At the PBEsol on rescaled r2SCAN geometries level, an excess hydrogen atom in a-WN (averaged over supercells, no ZPE correction) (remark: not checked against measurements; for H in metallic glasses such barriers are mostly above the measured ones; a learned potential made the glass) shows an activation energy Q_p for permeation from gaseous H2 on a per-atom basis of 0.95 eV and an activation energy for diffusion Q_d of 1.39 eV.
According to harmonic transition-state theory on optB88-vdW//rev-vdW-DF2, the elementary step Hf(HBr)(NH2)Br* → Hf(NH2)Br* + HBr* on HfN(100) with mixed Hf/N termination (remark: the same calculation in rev-vdW-DF2 missed its lab check on barriers; the program warned about an electronic state; freeing the products takes more than this barrier; only an estimate, as no saddle converged; a reactant or product has no intact minimum) has a 200 °C forward rate constant, log10(k/s⁻¹) of 11.4, a 300 °C forward rate constant, log10(k/s⁻¹) of 11.6 and a 400 °C forward rate constant, log10(k/s⁻¹) of 11.8.
At the r²SCAN level, a free-standing 0.76 nm diameter [110] nanowire of TiAl in P4/mmm (indices of the four-atom cell, 8 atoms per repeat, as Al4Ti4) (remark: magnetic here, unlike the bulk, perhaps spuriously) shows a g(E_F), electronic density of states per atom at the Fermi level of 0.453 states/(eV atom).
According to transition-state theory on optB88-vdW//r2SCAN+rVV10, the reaction HfCp(NMe2)3 → Hf(C5H5)(NMe2)2* + NMe2* (HfCp(NMe2)3 = (cyclopentadienyl)tris(dimethylamido)hafnium) at a full inhibitor layer of trimethylamine (bound by NMe3 → C3H8N* + ½ H2; 3.2 per nm²), less one molecule per cell, on bare Ru(0001) (1.57 nm² cell, gas at 10 Pa) (remark: not checked against measurements; an unconfirmed saddle; the inhibitors move aside, over an unknown barrier; with estimated vibrations) has a decadic logarithm of the rate coefficient in s⁻¹ for reaction out of the adsorbed state at 250 °C of -11.3.
According to optB88-vdW//r2SCAN+rVV10, the reaction [C5H7O2]* + RuO4 → [C5H7O2]O2RuO2* at a full inhibitor layer of acetylacetone (enol) (bound by Hacac + NH2* → C5H7O2* + NH3; 3.4 per nm²) on amorphous Si3N4 with 4.3 NH2 and 4.3 NH per nm² (1.16 nm² cell) (remark: not checked against measurements; its edge-sharing tetrahedra may be unusually reactive; one patch of a glass that a learned potential made; the slab has a lower form) has a transition-state energy relative to the separated reactants of -0.36 eV, an activation barrier relative to the adsorbed state of 0.20 eV and an E(adsorbed products) − E(separated reactants) of -1.60 eV.
At the ωB97M-V/SMD//B3LYP-D4 level, aqueous-phase hydrolytic Si–F bond scission facilitated by HF in the Si(SiH3)3–F cluster representing a halogen-etched Si surface (microsolvated by 3 extra waters, 1 mol/L etchant, associative route) (remark: this method missed its lab check) shows an electronic energy of the pre-reaction complex with respect to the separated reactants of -36.1 kJ mol⁻¹, a ΔE_elec of the intermediate (adduct) vs. separated reactants of -12.0 kJ mol⁻¹, an electronic energy of TS2 (Si-F bond cleavage and H transfer) relative to the separated reactants of 12.1 kJ mol⁻¹ and a relative electronic energy of the product complex (separated reactants set to zero) of -8.6 kJ mol⁻¹.
At the r2SCAN+rVV10 level, the etch step H(g) → H (on its neighbour Si), with the surface's Si-Si parted (the first reaction of H• near the Ge-Si back bond of (*Si)2(*SiH)GeH; Ge in place of the reacting Si atom) on Si(100)(2×1)-H, one H atop each dimer atom (A = 1.18 nm² per surface cell) shows a zero-point correction to ΔE_r, infinitely separated reactants to product of 0.18 eV.
According to r2SCAN + Kubo-Greenwood on PBEsol geometries, randomly placed P atoms on Ta sites in Ta in Im-3m (12.0 per 100 lattice sites, atoms at rest, averaged over directions) (remark: not checked against measurements; the lattice partly rebuilt itself on relaxing) has a residual electrical resistivity of 95.0 μΩ-cm and a specific residual resistivity of the defects ρ_0/c of 7.9 μΩ cm per % of sites.
At the scalar-relativistic r2SCAN level, a free pair of neutral palladium and rhenium atoms (energetically most favorable electronic state identified) shows a HOMO energy at 1.5 Å of -3.81 eV, a HOMO energy at 1.6 Å of -4.01 eV, a HOMO energy at 1.8 Å of -4.48 eV, a HOMO energy at 2 Å of -4.43 eV and a HOMO energy at 2.2 Å of -4.47 eV.
According to ωB97X-D3(BJ), gaseous Al(GeH3)Cl2⁻ (doublet, anion of: dichloro(germyl)aluminium) has a Hirshfeld charge q(Al) of 0.05 e, a Hirshfeld charge on the germyl ligand of -0.34 e, a Hirshfeld partial charge on each chlorine atom of -0.35 e, a net Hirshfeld spin population at the Al site of 0.71, a Hirshfeld spin population on the germyl ligand of 0.15 and a per-atom Cl Hirshfeld spin population of 0.07.
At the LAK level, Ba3Hg10In in Immm (r2SCAN structure, axes a < b < c) shows a ballistic conductance per unit area across the (111) plane of 0.278 ×10¹⁵ S/m².
At the r2SCAN-D4/SMD//B3LYP-D4 level, the aqueous oxidation of the Si-Si bond of Si(BH3⁻)(SiH3)(OH)-SiH3 (a cluster model of silicon with boron) by HO2⁻ (3 further explicit waters, etchant at 1 mol/L, multistep oxidation) (remark: this method missed its lab check; continuum solvation is poor at so high a charge) shows a Δ‡G at 25 °C (greatest increase from the reactants or any preceding local minimum) of 33.7 kJ mol⁻¹ and a log10 of the Eyring rate constant per bond (s⁻¹) at 25 °C and 1 M etchant of 6.9.